Q: What does r²SCAN give for a Ga atom (bonded to 4 O; to 5 O without the defect; 2.31 Å from the defect) at an O vacancy holding one H (charge +1; as H on metal; the missing O was bonded to 2 Ga and 2 Zn; nearest metals Zn at 1.7 Å, Ga at 1.9 Å, Ga at 2.3 Å, Zn at 2.4 Å and Ga at 3.4 Å) in amorphous indium gallium zinc oxide with an atomic ratio of In:Ga:Zn = 1:3:2 (remark: such values missed their lab check; a learned potential made the glass)?
A: The quadrupole interaction constant C_Q of the ⁷¹Ga nucleus is 17.6 MHz and the electric field gradient asymmetry parameter is 0.48.

Task: estimate the r²SCAN result for a Ga atom (bonded to 4 O; 3.00 Å from the defect) at interstitial H (charge -1; as a hydroxyl; nearest metals Zn at 2.3 Å, Zn at 2.4 Å, Ga at 2.7 Å, Zn at 2.9 Å and Ga at 3.0 Å) in amorphous indium gallium zinc oxide with an atomic ratio of In:Ga:Zn = 2:1:3 (remark: such values missed their lab check; a learned potential made the glass; it may ionize in a larger cell; metals trap two of the electrons, and in HSE06 such forms are almost never as stable as charge +1).
Answer: quadrupole interaction constant C_Q of the ⁷¹Ga nucleus 13.4 MHz and electric field gradient asymmetry parameter 0.23

Q: What does r²SCAN give for a Ga atom (bonded to 4 O at 1.80 to 1.85 Å) (the higher in coupling of 2 such) in amorphous Ga2O3 (defect-free, quenched sample 6) (remark: such values missed their lab check; a learned potential made the glass)?
A: The quadrupole interaction constant C_Q of the ⁷¹Ga nucleus is 12.8 MHz and the electric field gradient asymmetry parameter is 0.82.

Q: What does LAK on r2SCAN geometries give for a Ga atom (bonded to 4 O; 3.75 Å from the defect) at an O vacancy holding one H (charge -1; as H on metal; the missing O was bonded to 2 Ga and 1 Zn; nearest metals Zn at 1.7 Å, Ga at 1.7 Å, Ga at 2.1 Å, Zn at 3.4 Å and Ga at 3.5 Å) in amorphous oxide of Ga and Zn in the atomic ratio 1:1 (remark: such values missed their lab check; a learned potential made the glass; metals trap two of the electrons; the sign means little, as η is near 1)?
A: The quadrupole interaction constant C_Q of the ⁷¹Ga nucleus is 21.2 MHz.

Q: What does HSE06 on r2SCAN geometries give for a Ga atom (bonded to 5 O; to 4 O without the defect; 3.27 Å from the defect) at interstitial H (charge -1; as H on metal; nearest metals Ga at 1.6 Å, Ga at 1.6 Å, Ga at 2.5 Å, Ga at 3.1 Å and Ga at 3.3 Å) in amorphous indium gallium zinc oxide with an atomic ratio of In:Ga:Zn = 1:4:1 (remark: such values missed their lab check; a learned potential made the glass; usually not the lowest form at this charge; includes a lasting rearrangement of the glass)?
A: The quadrupole interaction constant C_Q of the ⁷¹Ga nucleus is 15.1 MHz.

Task: estimate the HSE06 on r2SCAN geometries result for a Ga atom (bonded to 4 O; 3.21 Å from the defect) at interstitial H (charge -1; as H on metal; nearest metals Ga at 1.5 Å, Zn at 2.3 Å, Ga at 3.1 Å, Ga at 3.2 Å and Ga at 3.2 Å) in amorphous indium gallium zinc oxide with an atomic ratio of In:Ga:Zn = 1:2:1 (remark: such values missed their lab check; a learned potential made the glass; usually not the lowest form at this charge).
Answer: quadrupole interaction constant C_Q of the ⁷¹Ga nucleus 24.5 MHz

Q: What does HSE06 on r2SCAN geometries give for a Ga atom (bonded to 5 O; 3.26 Å from the defect) at interstitial H (charge -1; as H on metal; nearest metals Ga at 1.6 Å, In at 2.1 Å, Ga at 3.0 Å, Ga at 3.0 Å and Ga at 3.3 Å) in amorphous In-Ga oxide (In:Ga = 1:5) (remark: such values missed their lab check; a learned potential made the glass; usually not the lowest form at this charge)?
A: The quadrupole interaction constant C_Q of the ⁷¹Ga nucleus is -10.5 MHz.

Q: What does LAK on r2SCAN geometries give for a Ga atom (neighbours O at 1.79, 1.81 and 1.90 Å; H at 1.69 Å; nearest metal Ga at 3.11 Å; 1.69 Å from the defect) at an O vacancy holding two H (charge +2; as one H on metal and a hydroxyl; the missing O was bonded to 2 In and 1 Ga; nearest metals Ga at 1.8 Å, In at 2.1 Å, In at 2.5 Å, Ga at 2.9 Å and Zn at 3.1 Å) in amorphous indium gallium zinc oxide with an atomic ratio of In:Ga:Zn = 2:3:1 (remark: such values missed their lab check; a learned potential made the glass; the sign means little, as η is near 1)?
A: The quadrupole interaction constant C_Q of the ⁷¹Ga nucleus is -24.3 MHz and the electric field gradient asymmetry parameter is 0.99.

Task: estimate the HSE06 on r2SCAN geometries result for a Ga atom (bonded to 4 O at 1.81 to 1.86 Å) in amorphous In-Ga oxide (In:Ga = 2:1) (defect-free, quenched sample 5) (remark: such values missed their lab check; a learned potential made the glass).
Answer: quadrupole interaction constant C_Q of the ⁷¹Ga nucleus 18.6 MHz

Q: What does HSE06 on r2SCAN geometries give for a Ga atom (bonded to 4 O at 1.79 to 1.89 Å) in amorphous oxide of Ga and Zn in the atomic ratio 1:2 (quenched structure 5, no defects) (remark: such values missed their lab check; a learned potential made the glass; the sign means little, as η is near 1)?
A: The quadrupole interaction constant C_Q of the ⁷¹Ga nucleus is -20.1 MHz.

Task: estimate the LAK on r2SCAN geometries result for a Ga atom (bonded to 4 O; 3.56 Å from the defect) at an O vacancy holding one H (charge +1; as H on metal; the missing O was bonded to 3 Ga; nearest metals Ga at 1.6 Å, Ga at 2.2 Å, Ga at 2.7 Å, Zn at 3.2 Å and Ga at 3.5 Å) in amorphous oxide of Ga and Zn in the atomic ratio 2:1 (remark: such values missed their lab check; a learned potential made the glass).
Answer: quadrupole interaction constant C_Q of the ⁷¹Ga nucleus -9.5 MHz

Task: estimate the r²SCAN result for a Ga atom (bonded to 4 O at 1.83 to 1.87 Å) (the lower in coupling of 2 such) in amorphous indium gallium zinc oxide with an atomic ratio of In:Ga:Zn = 1:3:6 (quenched structure 7, no defects) (remark: such values missed their lab check; a learned potential made the glass).
Answer: quadrupole interaction constant C_Q of the ⁷¹Ga nucleus -7.4 MHz and electric field gradient asymmetry parameter 0.49

Q: What does r²SCAN give for a Ga atom (bonded to 4 O at 1.79 to 1.86 Å) in amorphous In-Ga-Zn oxide (In:Ga:Zn = 3:2:1) (defect-free, quenched sample 4) (remark: such values missed their lab check; a learned potential made the glass)?
A: The quadrupole interaction constant C_Q of the ⁷¹Ga nucleus is 11.3 MHz and the electric field gradient asymmetry parameter is 0.86.

Q: What does HSE06 on r2SCAN geometries give for a Ga atom (bonded to 6 O at 1.93 to 2.16 Å) in amorphous In-Ga oxide (In:Ga = 1:1) (defect-free, quenched sample 5) (remark: such values missed their lab check; a learned potential made the glass)?
A: The quadrupole interaction constant C_Q of the ⁷¹Ga nucleus is 13.5 MHz.

Q: What does LAK on r2SCAN geometries give for a Ga atom (bonded to 4 O; 3.62 Å from the defect) at an O vacancy (charge +2; the missing O was bonded to 3 Ga; nearest metals Ga at 2.0 Å, Ga at 2.1 Å, Ga at 2.7 Å, Ga at 2.9 Å and Ga at 3.3 Å) in amorphous oxide of Ga and Zn in the atomic ratio 5:1 (remark: such values missed their lab check; a learned potential made the glass; includes a lasting rearrangement of the glass)?
A: The quadrupole interaction constant C_Q of the ⁷¹Ga nucleus is 20.5 MHz.

Q: What does LAK on r2SCAN geometries give for a Ga atom (bonded to 4 O; 3.64 Å from the defect) at interstitial H (charge -1; as H on metal; nearest metals In at 1.7 Å, Ga at 2.4 Å, Ga at 2.9 Å, In at 2.9 Å and In at 3.2 Å) in amorphous indium gallium zinc oxide with an atomic ratio of In:Ga:Zn = 3:1:1 (remark: such values missed their lab check; a learned potential made the glass; usually not the lowest form at this charge)?
A: The quadrupole interaction constant C_Q of the ⁷¹Ga nucleus is -23.5 MHz.

Q: What does LAK on r2SCAN geometries give for a Ga atom (bonded to 4 O; 3.33 Å from the defect) at interstitial H (charge -1; as H on metal; nearest metals Zn at 1.7 Å, In at 1.9 Å, Zn at 2.6 Å, In at 3.2 Å and In at 3.3 Å) in amorphous indium gallium zinc oxide with an atomic ratio of In:Ga:Zn = 5:1:3 (remark: such values missed their lab check; a learned potential made the glass; usually not the lowest form at this charge; includes a lasting rearrangement of the glass; the sign means little, as η is near 1)?
A: The quadrupole interaction constant C_Q of the ⁷¹Ga nucleus is 9.8 MHz.

Task: estimate the HSE06 on r2SCAN geometries result for a Ga atom (bonded to 4 O; 3.52 Å from the defect) at interstitial H (charge -1; as H on metal; nearest metals Zn at 1.8 Å, Zn at 1.8 Å, Zn at 2.5 Å, Zn at 2.7 Å and In at 3.0 Å) in amorphous In-Ga-Zn oxide (In:Ga:Zn = 1:1:2) (remark: such values missed their lab check; a learned potential made the glass; usually not the lowest form at this charge).
Answer: quadrupole interaction constant C_Q of the ⁷¹Ga nucleus -12.0 MHz

Task: estimate the LAK on r2SCAN geometries result for a Ga atom (neighbours O at 1.81, 1.81, 1.91 and 2.00 Å; nearest metal In at 2.85 Å; 2.14 Å from the defect) at an O vacancy (charge +2; the missing O was bonded to 2 In and 1 Ga; nearest metals Ga at 2.1 Å, In at 2.4 Å, In at 2.4 Å, Zn at 2.9 Å and In at 3.5 Å) in amorphous indium gallium zinc oxide with an atomic ratio of In:Ga:Zn = 10:1:1 (remark: such values missed their lab check; a learned potential made the glass; the sign means little, as η is near 1).
Answer: quadrupole interaction constant C_Q of the ⁷¹Ga nucleus 39.3 MHz and electric field gradient asymmetry parameter 0.97

Task: estimate the HSE06 on r2SCAN geometries result for a Ga atom (bonded to 5 O; 3.72 Å from the defect) at interstitial H (charge -1; as a hydroxyl; nearest metals Zn at 2.5 Å, In at 2.6 Å, In at 2.7 Å, In at 2.7 Å and In at 2.7 Å) in amorphous phase of InGaZnO₄ (3 K/ps quench) (remark: such values missed their lab check; a learned potential made the glass; metals trap two of the electrons, and in HSE06 such forms are almost never as stable as charge +1; includes a lasting rearrangement of the glass).
Answer: quadrupole interaction constant C_Q of the ⁷¹Ga nucleus 23.4 MHz

Task: estimate the LAK on r2SCAN geometries result for a Ga atom (bonded to 4 O; 3.97 Å from the defect) (the lower in coupling of 2 such) at an O vacancy with one H 4.2 Å away (charge -1; as H on metal; the missing O was bonded to 4 Zn; the metals nearest to the vacant site are Zn at 1.5 Å, Zn at 1.7 Å, In at 2.1 Å, Zn at 2.7 Å and Zn at 3.3 Å) in amorphous indium gallium zinc oxide with an atomic ratio of In:Ga:Zn = 1:1:4 (remark: such values missed their lab check; a learned potential made the glass; it may ionize in a larger cell; metals trap two of the electrons, and in HSE06 such forms are almost never as stable as charge +1).
Answer: quadrupole interaction constant C_Q of the ⁷¹Ga nucleus 8.9 MHz

Q: What does HSE06 on r2SCAN geometries give for a Ga atom (bonded to 4 O; 3.16 Å from the defect) at an O vacancy (charge 0; the missing O was bonded to 1 Ga and 3 Zn; nearest metals Zn at 1.6 Å, Ga at 1.6 Å, Zn at 2.4 Å, Zn at 2.4 Å and Ga at 3.2 Å) in amorphous oxide of Ga and Zn in the atomic ratio 1:5 (remark: such values missed their lab check; a learned potential made the glass)?
A: The quadrupole interaction constant C_Q of the ⁷¹Ga nucleus is 15.6 MHz.